| formula | case | theory | remark | solution energy of Sc taking up bixbyite Sc2O3 and giving off monoclinic ZrO2 [eV per Sc] | unsigned change in vacuum-level step relative to the undoped film [eV] |
|---|---|---|---|---|---|
| polar o-phase (Pca21) ZrO2 (100) film with 6 layers of metal ions and vacuum on both sides | polarization along c, 1×2 supercell of 51 Å², unpassivated, 2 Sc on Zr sites plus 1 V_O, dopants in the central layers | r2SCAN+rVV10 | not checked against measurements; includes a rearrangement of a face | 0.616 | 0.20 |